First-principles data

[r2SCAN+U] tetragonal Ca1 Co1 N1 in P42/mmc, #131 (remark: without LO-TO splitting): top optical phonon = 804 cm-1
[r2SCAN meta-GGA] BeSnN2 in I-42d (remark: without LO-TO splitting): top optical phonon = 678 cm-1